According to PBE0-D3(BJ) on r²SCAN+rVV10 geometries, the reaction Al-O + HBr → Al-Br + H-O of one molecule with one Al-O bond in Al3O3N with an amorphous structure (one site selected for a low-lying product, d(Al–O) = 1.93 Å, ∠Al–O–Al = 113° and 124° involving this bond, attacked Al with 5 O neighbors, leaving O with 3 Al) (remark: the same calculation in r2SCAN+rVV10 missed its lab check on reaction energies; a learned potential made the glass; other bonds change too; the search is unsure in glasses with a metal; the molecule falls apart with no barrier) has an energy of reaction from the separated gas molecule and glass, negative when energetically favored of 0.32 eV. According to rev-vdW-DF2 on r²SCAN+rVV10 geometries, the reaction Si-O + HF → Si-F + H-O of one molecule with one Si-O bond in CaMgSi2O6 with an amorphous structure (for one 1.6 Å Si–O bond chosen for a low-energy transition state, attacked Si bonded to 4 O, leaving O bonded to 1 Si and 2 Ca at 94° and 134° to that bond) (remark: the same calculation in r2SCAN+rVV10 missed its lab check on reaction energies; a learned potential made the glass; other bonds change too; the search is unsure in glasses with a metal; the attacked bond doesn't fully break) has an energy of reaction from the separated gas molecule and glass, negative when energetically favored of -0.40 eV. At the rev-vdW-DF2 level, the formation of Al(CH3CH(CH2)CH3)* and Cl* from Al(CH3CH(CH2)CH3)Cl* on the Al-terminated (100) facet of NiAl (remark: this method puts whole depositions too far uphill) shows a reaction energy E_rxn, non-interacting separate adsorbates of -0.55 eV. At the rev-vdW-DF2 level, CH3* → CH2* + H* on the Si-terminated Mo5Si3(110) surface (remark: not checked against measurements) shows a reaction energy E_rxn, non-interacting separate adsorbates of -0.02 eV. According to rev-vdW-DF2//r²SCAN+rVV10, the reaction O-H* + O-Si(SiCl3)Cl2* → (O)2Si(SiCl3)Cl* + HCl (later ligand exchange; following O-H* + Si2Cl6 → O-Si(SiCl3)Cl2* + HCl; the grafted Si is bonded to two O and one OH of the surface; SiCl3 = trichlorosilyl) on monoclinic HfO2(001) hydroxylated to 7.6 bridging OH/nm² (cell area 1.06 nm²) (remark: not checked against measurements) has a reaction energy to the separated products of 1.67 eV and a ΔE (reaction, separated products, best site found) of 0.71 eV. According to optB88-vdW//rev-vdW-DF2, HCOOH* → COOH* + H* on Cp-precovered Ru(0001) (1.9 Cp/nm²) (supercell area of 1.59 nm²) (remark: not checked against measurements) has a reaction energy E_rxn, non-interacting separate adsorbates of -0.80 eV. According to rev-vdW-DF2, CH3N(ads) → CH2N(ads) + H(ads) on Ti5Si3(0001) with mixed Si/Ti termination (remark: not checked against measurements; the program warned about an electronic state) has a reaction energy E_rxn, non-interacting separate adsorbates of -0.65 eV. At the RPBE//rev-vdW-DF2 level, SiH2OC(CH3)(CHC(CH3)(O))* → SiHOC(CH3)(CHC(CH3)(O))* + H* on Ir(100) (remark: not checked against measurements) shows a reaction energy E_rxn, non-interacting separate adsorbates of -1.13 eV. According to optB88-vdW//rev-vdW-DF2, the reaction cod* + O* → cyclo[CCH2CH2CHCHCH2CH2CH]* + OH* on Rh(100) (cod: 1,5-cyclooctadiene) (remark: not checked against measurements) has a reaction energy E_rxn, non-interacting separate adsorbates of -0.30 eV. At the optB88-vdW//rev-vdW-DF2 level, the reaction AlH2(CH3)* → AlH2* + CH3* on Al-terminated Ni2Al3(10-11) (remark: this method puts whole depositions too far uphill) shows a reaction energy E_rxn, non-interacting separate adsorbates of -0.01 eV. According to r²SCAN+rVV10//rev-vdW-DF2, the dissociation step *Zn(C2H5)2 → *Zn(C2H5) + *C2H5 on the (111) facet of Ni (remark: this method puts whole depositions too far uphill) has a reaction energy E_rxn, non-interacting separate adsorbates of -0.80 eV. According to rev-vdW-DF2, Zn(C2H5)(acac)(a) → Zn(C2H5)(a) + acac(a) on cobalt(0001) (acac: acetylacetonate) (remark: this method puts whole depositions too far uphill; a bond is so stretched that an adsorbate may be little more than its pieces) has a reaction energy E_rxn, non-interacting separate adsorbates of -0.45 eV.